Relaxed structures from a DFT study of N on Se's site at the Zn core of the 30° Shockley partial in ZnSe (F-43m)

They can include metastable forms and reference structures, such as a clean host or a free molecule. Learned potentials proposed many of the starting structures, and made any amorphous part.

The defect in the perfect supercell (NSe287Zn288), relaxed in r2SCAN:
576
Lattice="20.8208 -19.63 0 20.8208 19.63 0 0 0 16.0279" pbc="T T T"
Se 23.135 -13.906 -0.001
Se 11.569 -10.64 0
Se 18.509 -10.636 -0.001
Se 25.455 -10.631 -0.001
Zn 13.882 -9.819 0
Zn 20.824 -9.816 0
Se 13.882 -7.363 0
Se 20.826 -7.36 0
Zn 9.252 -6.547 0
Zn 16.197 -6.543 0
Zn 23.143 -6.543 0
Se 9.251 -4.091 0
Se 16.197 -4.087 0
Se 23.148 -4.088 0.001
Zn 4.613 -3.275 -0.001
Zn 11.565 -3.271 0
Zn 18.513 -3.269 0.001
Zn 25.47 -3.277 -0.001
Se 4.621 -0.82 -0.002
Se 11.566 -0.816 -0.001
Se 18.509 -0.813 0.001
Se 25.457 -0.821 -0.001
Zn 6.934 0.001 -0.001
Zn 13.879 0.006 0
Zn 20.826 0.001 0.001
Se 27.768 2.444 -0.001
Se 6.939 2.456 -0.001
Se 13.879 2.462 -0.001
Se 20.822 2.456 0.001
Zn 30.087 3.249 -0.001
Zn 9.251 3.281 -0.001
Zn 16.191 3.286 0
Zn 23.138 3.27 0.001
Se 9.255 5.735 -0.002
Se 23.134 5.725 0.001
Se 30.079 5.71 0
Zn 25.45 6.538 0.001
Zn 32.391 6.532 -0.001
Zn 18.503 6.554 -0.001
Se 25.447 8.994 0
Zn 20.813 9.82 0
Zn 27.762 9.808 0
Se 27.76 12.264 0
Zn 16.152 13.115 0.003
Zn 23.123 13.086 -0.001
Se 33.526 -4.076 1.905
Zn 19.66 -16.362 2.002
Se 19.666 -13.906 2.002
Se 26.604 -13.905 2.002
Zn 15.038 -13.096 2.001
Zn 21.979 -13.086 2.002
Se 15.039 -10.638 2.002
Se 21.982 -10.631 2.003
Se 28.919 -10.63 2.003
Zn 17.353 -9.817 2.003
Zn 24.298 -9.812 2.002
Zn 31.23 -9.795 2
Se 10.411 -7.365 2.004
Se 17.354 -7.361 2.003
Se 24.302 -7.358 2.002
Se 31.238 -7.351 1.993
Zn 12.724 -6.545 2.004
Zn 19.67 -6.542 2.004
Zn 26.621 -6.539 1.998
Zn 33.562 -6.518 1.978
Se 5.776 -4.093 2.002
Se 12.724 -4.089 2.004
Se 19.672 -4.086 2.005
Se 26.651 -4.087 1.99
Zn 8.09 -3.274 2.003
Zn 15.039 -3.269 2.004
Zn 21.99 -3.272 2.004
Zn 28.992 -3.288 1.956
Zn 35.839 -3.298 1.977
Se 1.145 -0.821 1.999
Se 8.094 -0.819 2.002
Se 15.037 -0.813 2.003
Se 21.984 -0.817 2.005
Se 28.937 -0.831 1.992
Se 35.852 -0.828 1.993
Zn 31.271 -0.066 1.954
Zn 3.458 -0.004 2.001
Zn 10.406 0.003 2.003
Zn 17.352 0.007 2.005
Zn 24.302 -0.005 2.003
Zn 38.154 -0.009 1.999
Se 31.245 2.409 1.991
Se 38.171 2.45 2.002
Se 3.466 2.451 2.002
Se 10.409 2.458 2.002
Se 17.348 2.463 2.003
Se 24.295 2.451 2.004
Zn 5.779 3.272 2.002
Zn 12.72 3.284 2.002
Zn 19.665 3.277 2.004
Zn 26.613 3.261 2.002
Zn 33.547 3.252 1.996
Se 12.72 5.739 2
Se 19.66 5.731 2.003
Se 26.607 5.718 2.004
Se 33.547 5.712 2.001
Zn 8.096 6.549 2.003
Zn 21.976 6.545 2.004
Zn 28.923 6.53 2.004
Zn 15.027 6.577 1.995
Se 15.018 9.033 1.982
Se 21.973 8.999 2.004
Se 28.92 8.987 2.004
Zn 17.336 9.831 1.998
Zn 24.288 9.813 2.004
Zn 31.232 9.808 2.004
Se 17.335 12.281 1.994
Se 24.285 12.268 2.003
Zn 19.645 13.095 1.998
Zn 26.599 13.082 2.004
Se 19.625 15.547 1.98
Zn 21.943 16.354 1.994
Zn 32.413 -3.291 3.949
Se 20.819 -17.177 4.006
Zn 23.131 -16.36 4.006
Se 16.197 -13.906 4.006
Se 23.134 -13.905 4.006
Zn 18.509 -13.088 4.006
Zn 25.447 -13.086 4.006
Se 11.57 -10.641 4.006
Se 18.511 -10.632 4.006
Se 25.449 -10.633 4.007
Zn 13.883 -9.819 4.006
Zn 20.826 -9.813 4.006
Zn 27.764 -9.813 4.005
Se 13.883 -7.363 4.007
Se 20.828 -7.358 4.007
Se 27.767 -7.361 4.005
Zn 9.251 -6.548 4.008
Zn 16.197 -6.542 4.007
Zn 23.145 -6.542 4.005
Zn 30.087 -6.547 3.996
Se 9.249 -4.092 4.007
Se 16.199 -4.086 4.008
Se 23.157 -4.087 4.004
Se 30.091 -4.095 3.998
Se 36.999 -4.085 3.999
Zn 4.61 -3.276 4.004
Zn 11.563 -3.272 4.007
Zn 18.515 -3.268 4.009
Zn 25.483 -3.279 3.994
Se 4.62 -0.821 4.005
Se 11.565 -0.816 4.006
Se 18.51 -0.812 4.008
Se 25.463 -0.823 4.004
Se 32.398 -0.833 3.997
Se 39.322 -0.818 4.004
Zn 6.933 -0.002 4.006
Zn 13.878 0.006 4.007
Zn 20.827 0.001 4.009
Zn 27.784 -0.018 3.998
Zn 34.709 -0.014 3.995
Zn 41.633 -0.003 4.005
Se 27.772 2.44 4.004
Se 34.705 2.447 4.004
Se 6.937 2.452 4.006
Se 13.877 2.461 4.005
Se 20.822 2.457 4.008
Zn 30.093 3.24 3.995
Zn 9.25 3.274 4.006
Zn 16.189 3.288 4.005
Zn 23.139 3.269 4.009
Zn 37.015 3.266 4.005
Se 9.251 5.727 4.006
Se 16.183 5.744 4
Se 23.134 5.725 4.008
Se 30.082 5.702 4.003
Zn 25.45 6.537 4.008
Zn 32.392 6.531 4.005
Zn 11.563 6.553 4.006
Zn 18.5 6.554 4.006
Se 11.563 9.004 4.004
Se 18.496 9.007 4.003
Se 25.446 8.993 4.008
Zn 13.874 9.832 4.001
Zn 20.811 9.821 4.005
Zn 27.762 9.806 4.009
Se 13.87 12.283 4
Se 20.809 12.275 4.003
Se 27.759 12.262 4.008
Zn 16.183 13.094 4.003
Zn 23.122 13.088 4.005
Se 23.115 15.542 3.999
Zn 18.489 16.356 4
Zn 19.662 -16.36 6.01
Se 19.665 -13.904 6.01
Se 26.603 -13.905 6.01
Zn 15.04 -13.091 6.01
Zn 21.978 -13.086 6.01
Se 15.041 -10.634 6.01
Se 21.98 -10.632 6.011
Se 28.918 -10.632 6.011
Zn 17.355 -9.814 6.011
Zn 24.295 -9.814 6.011
Zn 31.231 -9.809 6.01
Se 10.411 -7.367 6.01
Se 17.356 -7.358 6.011
Se 24.298 -7.36 6.011
Se 31.231 -7.359 6.01
Zn 12.724 -6.545 6.011
Zn 19.672 -6.54 6.011
Zn 26.616 -6.545 6.011
Zn 33.543 -6.532 6.01
Se 5.771 -4.092 6.01
Se 12.724 -4.089 6.01
Se 19.678 -4.085 6.011
Se 26.623 -4.092 6.01
Se 33.533 -4.081 6.009
Zn 8.086 -3.275 6.01
Zn 15.038 -3.268 6.011
Zn 22 -3.273 6.011
Zn 28.945 -3.283 6.01
Zn 35.847 -3.276 6.01
Se 1.15 -0.818 6.01
Se 8.092 -0.82 6.01
Se 15.036 -0.812 6.01
Se 21.988 -0.817 6.011
Se 28.931 -0.828 6.01
Se 35.857 -0.819 6.009
Zn 3.463 -0.002 6.01
Zn 10.405 0 6.01
Zn 17.35 0.01 6.011
Zn 24.308 -0.008 6.011
Zn 31.251 -0.025 6.01
Zn 38.167 -0.005 6.01
Se 24.299 2.448 6.01
Se 31.241 2.435 6.01
Se 3.468 2.452 6.01
Se 10.407 2.455 6.01
Se 17.345 2.467 6.011
Se 38.172 2.453 6.01
Zn 5.78 3.271 6.01
Zn 12.719 3.279 6.011
Zn 19.663 3.278 6.011
Zn 26.618 3.258 6.011
Zn 33.552 3.259 6.01
Se 12.719 5.732 6.01
Se 19.658 5.733 6.01
Se 26.61 5.715 6.01
Se 33.549 5.718 6.01
Zn 8.095 6.546 6.01
Zn 21.974 6.547 6.011
Zn 28.928 6.522 6.01
Zn 15.031 6.558 6.011
Se 15.027 9.01 6.011
Se 21.969 9.001 6.01
Se 28.921 8.981 6.01
Zn 17.341 9.825 6.011
Zn 24.285 9.814 6.01
Zn 31.233 9.806 6.01
Se 17.34 12.276 6.01
Se 24.282 12.269 6.01
Zn 19.652 13.091 6.01
Zn 26.597 13.083 6.01
Se 19.649 15.544 6.01
Zn 21.962 16.357 6.01
Se 20.819 -17.177 8.014
Zn 23.131 -16.36 8.014
Se 16.197 -13.906 8.014
Se 23.134 -13.905 8.014
Zn 18.509 -13.088 8.015
Zn 25.448 -13.086 8.014
Se 11.57 -10.641 8.014
Se 18.511 -10.632 8.014
Se 25.449 -10.633 8.014
Zn 13.883 -9.819 8.015
Zn 20.826 -9.813 8.015
Zn 27.764 -9.812 8.016
Se 13.883 -7.363 8.014
Se 20.828 -7.358 8.015
Se 27.767 -7.361 8.015
Zn 9.251 -6.548 8.013
Zn 16.197 -6.542 8.014
Zn 23.145 -6.542 8.016
Zn 30.086 -6.547 8.025
Se 9.249 -4.092 8.013
Se 16.199 -4.086 8.013
Se 23.157 -4.087 8.018
Se 30.091 -4.094 8.022
Se 36.999 -4.085 8.02
Zn 4.61 -3.275 8.016
Zn 11.563 -3.272 8.014
Zn 18.515 -3.268 8.013
Zn 25.483 -3.279 8.027
Se 4.62 -0.821 8.015
Se 11.565 -0.816 8.014
Se 18.51 -0.812 8.013
Se 25.463 -0.823 8.017
Se 32.398 -0.832 8.022
Se 39.322 -0.818 8.015
Zn 6.933 -0.002 8.014
Zn 13.878 0.006 8.014
Zn 20.827 0.001 8.013
Zn 27.784 -0.018 8.023
Zn 34.709 -0.013 8.024
Zn 41.633 -0.002 8.014
Se 27.772 2.441 8.017
Se 34.705 2.447 8.015
Se 6.937 2.452 8.014
Se 13.877 2.462 8.015
Se 20.822 2.457 8.013
Zn 30.093 3.239 8.026
Zn 9.25 3.274 8.014
Zn 16.189 3.288 8.017
Zn 23.139 3.269 8.012
Zn 37.015 3.267 8.015
Se 9.251 5.727 8.014
Se 16.183 5.744 8.021
Se 23.134 5.725 8.012
Se 30.082 5.702 8.017
Zn 25.45 6.537 8.013
Zn 32.392 6.531 8.015
Zn 11.563 6.553 8.015
Zn 18.5 6.554 8.016
Se 11.563 9.004 8.016
Se 18.496 9.007 8.018
Se 25.446 8.993 8.012
Zn 13.874 9.832 8.021
Zn 20.811 9.821 8.016
Zn 27.762 9.806 8.012
Se 13.87 12.283 8.02
Se 20.809 12.275 8.017
Se 27.759 12.262 8.012
Zn 16.183 13.094 8.018
Zn 23.122 13.088 8.015
Se 23.115 15.542 8.02
Zn 18.49 16.357 8.02
Zn 32.413 -3.29 8.069
Zn 19.66 -16.362 10.018
Se 19.666 -13.906 10.018
Se 26.604 -13.905 10.018
Zn 15.038 -13.096 10.019
Zn 21.979 -13.086 10.018
Se 15.04 -10.638 10.018
Se 21.983 -10.631 10.018
Se 28.919 -10.629 10.018
Zn 17.353 -9.817 10.018
Zn 24.298 -9.812 10.02
Zn 31.23 -9.795 10.02
Se 10.411 -7.365 10.017
Se 17.354 -7.361 10.018
Se 24.302 -7.358 10.019
Se 31.237 -7.35 10.028
Zn 12.724 -6.545 10.017
Zn 19.67 -6.542 10.018
Zn 26.62 -6.539 10.024
Zn 33.56 -6.516 10.041
Se 5.776 -4.093 10.017
Se 12.724 -4.089 10.017
Se 19.672 -4.086 10.017
Se 26.651 -4.087 10.031
Zn 8.09 -3.274 10.017
Zn 15.039 -3.269 10.017
Zn 21.991 -3.272 10.018
Zn 35.838 -3.298 10.042
Se 1.145 -0.821 10.02
Se 8.094 -0.818 10.018
Se 15.037 -0.813 10.017
Se 21.984 -0.817 10.017
Se 28.936 -0.831 10.028
Se 35.852 -0.828 10.026
Zn 3.458 -0.004 10.019
Zn 10.406 0.004 10.018
Zn 17.352 0.007 10.017
Zn 24.303 -0.005 10.019
Zn 38.154 -0.009 10.02
Se 31.245 2.409 10.03
Se 38.171 2.45 10.018
Se 3.466 2.451 10.018
Se 10.409 2.459 10.019
Se 17.348 2.463 10.018
Se 24.295 2.451 10.017
Zn 5.779 3.272 10.018
Zn 12.721 3.284 10.019
Zn 19.665 3.277 10.017
Zn 26.613 3.261 10.018
Zn 33.547 3.252 10.023
Se 12.72 5.739 10.021
Se 19.661 5.731 10.017
Se 26.607 5.718 10.016
Se 33.547 5.712 10.019
Zn 8.096 6.55 10.018
Zn 21.976 6.545 10.017
Zn 28.924 6.53 10.017
Zn 15.027 6.579 10.027
Se 15.017 9.034 10.041
Se 21.974 8.999 10.016
Se 28.92 8.987 10.016
Zn 17.336 9.831 10.023
Zn 24.288 9.813 10.017
Zn 31.232 9.808 10.017
Se 17.334 12.281 10.026
Se 24.285 12.268 10.017
Zn 19.644 13.095 10.022
Zn 26.599 13.082 10.017
Se 19.625 15.547 10.039
Zn 21.943 16.354 10.026
Se 33.525 -4.075 10.114
Zn 28.992 -3.288 10.065
Zn 31.271 -0.067 10.066
Se 20.814 -17.182 12.022
Zn 23.127 -16.361 12.022
Se 16.195 -13.915 12.022
Se 23.135 -13.906 12.021
Zn 18.507 -13.093 12.022
Zn 25.448 -13.084 12.023
Se 11.569 -10.64 12.021
Se 18.51 -10.636 12.021
Se 25.455 -10.631 12.023
Zn 13.882 -9.819 12.021
Zn 20.824 -9.816 12.022
Zn 27.77 -9.805 12.026
Se 13.882 -7.363 12.021
Se 20.826 -7.36 12.021
Se 27.776 -7.355 12.024
Zn 9.252 -6.547 12.021
Zn 16.197 -6.543 12.021
Zn 23.143 -6.543 12.022
Zn 30.09 -6.521 12.049
Se 9.251 -4.091 12.02
Se 16.197 -4.087 12.021
Se 23.148 -4.088 12.021
Zn 4.614 -3.275 12.021
Zn 11.565 -3.271 12.021
Zn 18.514 -3.269 12.021
Zn 25.47 -3.277 12.022
Se 4.621 -0.82 12.021
Se 11.566 -0.815 12.021
Se 18.509 -0.813 12.021
Se 25.457 -0.821 12.022
Se 39.309 -0.826 12.024
Zn 6.934 0.001 12.021
Zn 13.879 0.006 12.021
Zn 20.826 0.001 12.021
Zn 27.78 -0.015 12.031
Zn 34.685 -0.028 12.048
Zn 41.619 -0.009 12.024
Se 27.767 2.444 12.021
Se 34.702 2.435 12.024
Se 6.939 2.456 12.021
Se 13.879 2.462 12.021
Se 20.822 2.456 12.021
Zn 30.087 3.249 12.021
Zn 9.251 3.281 12.022
Zn 16.191 3.286 12.021
Zn 23.139 3.27 12.021
Zn 37.01 3.255 12.025
Se 9.255 5.735 12.022
Se 16.188 5.741 12.023
Se 23.134 5.725 12.02
Se 30.079 5.71 12.02
Zn 25.45 6.538 12.02
Zn 32.391 6.532 12.021
Zn 11.565 6.569 12.024
Zn 18.503 6.554 12.022
Se 11.566 9.021 12.024
Se 18.501 9.006 12.022
Se 25.447 8.994 12.02
Zn 20.814 9.82 12.021
Zn 27.762 9.808 12.02
Zn 13.859 9.9 12.049
Se 20.811 12.272 12.022
Se 27.76 12.264 12.02
Zn 16.154 13.116 12.02
Zn 23.124 13.086 12.021
Se 23.12 15.54 12.022
Zn 18.421 16.348 12.047
Se 30.18 -4.08 12.058
Se 36.924 -4.073 12.088
Se 32.413 -0.922 12.057
Se 13.836 12.351 12.087
Zn 32.62 -3.441 12.418
Zn 19.642 -16.38 14.024
Se 19.659 -13.919 14.024
Se 26.613 -13.895 14.024
Zn 15.038 -13.095 14.024
Zn 21.972 -13.094 14.024
Se 15.039 -10.637 14.024
Se 21.979 -10.637 14.025
Se 28.946 -10.603 14.025
Zn 17.353 -9.817 14.025
Zn 24.294 -9.816 14.025
Zn 31.261 -9.734 14.025
Se 10.411 -7.365 14.024
Se 17.354 -7.361 14.025
Se 24.297 -7.362 14.025
Se 31.309 -7.282 14.024
Zn 12.724 -6.545 14.025
Zn 19.669 -6.542 14.025
Zn 26.616 -6.542 14.025
Zn 33.536 -6.05 14.019
Se 5.777 -4.092 14.024
Se 12.724 -4.089 14.024
Se 19.671 -4.087 14.025
Se 26.625 -4.09 14.025
N 33.544 -4.089 14.023
Zn 35.389 -3.432 14.023
Zn 8.091 -3.273 14.024
Zn 15.039 -3.269 14.025
Zn 21.99 -3.272 14.025
Zn 28.957 -3.303 14.024
Se 35.812 -0.918 14.024
Se 1.147 -0.82 14.024
Se 8.094 -0.818 14.024
Se 15.037 -0.813 14.024
Se 21.982 -0.817 14.025
Se 28.937 -0.832 14.024
Zn 38.106 -0.059 14.024
Zn 3.46 -0.001 14.024
Zn 10.407 0.004 14.024
Zn 17.352 0.007 14.025
Zn 24.3 -0.005 14.025
Zn 31.272 -0.031 14.025
Se 31.239 2.432 14.024
Se 38.154 2.415 14.024
Se 3.47 2.455 14.024
Se 10.409 2.459 14.024
Se 17.349 2.462 14.024
Se 24.295 2.451 14.024
Zn 5.783 3.28 14.024
Zn 12.721 3.285 14.024
Zn 19.665 3.276 14.025
Zn 26.612 3.263 14.025
Zn 33.547 3.256 14.024
Se 12.721 5.739 14.024
Se 19.662 5.73 14.024
Se 26.607 5.72 14.024
Se 33.547 5.716 14.024
Zn 21.977 6.545 14.024
Zn 28.923 6.53 14.024
Zn 8.106 6.572 14.025
Zn 15.03 6.572 14.025
Se 15.028 9.025 14.025
Se 21.974 8.999 14.024
Se 28.92 8.988 14.024
Zn 17.341 9.839 14.024
Zn 24.288 9.813 14.024
Zn 31.232 9.808 14.024
Se 17.331 12.284 14.024
Se 24.287 12.267 14.024
Zn 19.639 13.088 14.024
Zn 26.6 13.083 14.024
Se 19.638 15.541 14.024
Zn 21.95 16.355 14.024
Zn 32.621 -3.445 15.63
Se 20.814 -17.183 16.026
Zn 23.127 -16.362 16.026
Se 16.195 -13.915 16.026
Zn 18.507 -13.093 16.026
Zn 25.448 -13.084 16.026
Zn 27.77 -9.805 16.024
Se 27.776 -7.355 16.025
Zn 30.091 -6.521 16
Se 30.18 -4.08 15.99
Se 36.923 -4.074 15.958
Se 32.414 -0.923 15.99
Se 39.308 -0.827 16.023
Zn 27.78 -0.016 16.018
Zn 34.684 -0.029 16
Zn 41.619 -0.009 16.024
Se 34.702 2.435 16.024
Zn 37.011 3.255 16.023
Se 16.188 5.741 16.026
Zn 11.565 6.569 16.025
Se 11.567 9.021 16.024
Se 18.5 9.006 16.026
Zn 13.861 9.902 16.004
Se 20.811 12.272 16.026
Se 13.835 12.351 15.959
Se 23.12 15.54 16.025
Zn 18.42 16.347 16.001
